Computed values

Within PBE, Nb8Al2C3N3 (P-3m1) (+2.25% uniaxial strain along [0001]) is found to have an average transverse strain of -0.570 %.
SnSi5C6 (P3m1) (-3% uniaxial strain along [1-100]) was studied in PBEsol, where its average transverse strain equals 0.524 %.
Within PBE, Pb₂CGe (P6₃mc, no. 186) (uniaxial strain ε = +1.2% along [11̄00]) is found to have an average transverse strain of -0.394 %.
SiO2 (P6422) (+1.2% uniaxial strain along [1-100]) was studied in PBE, where its average transverse strain equals -0.391 %.
Within PBE, ZrNb2V3N6 (P3m1) (+2% uniaxial strain along [0001]) is found to have an average transverse strain of -0.412 %.
Within PBEsol, KSnS₂ (R3̄m, no. 166) (uniaxial strain ε = +2% along [0001]) is found to have an average transverse strain of -0.654 %.
Within PBE, β-Sn3N4 (P63/m) (+1.5% uniaxial strain along [0001]) is found to have an average transverse strain of -0.401 %.
Within PBE, InGaZnO₄ (R3m, no. 160) (uniaxial strain ε = +0.8% along [112̄0]) is found to have an average transverse strain of -0.273 %.